DFT results

* Cd6Hg12ITe20Zn3 in Cm, No. 8: MS1 theoretical gap between filled and empty levels 0.000 eV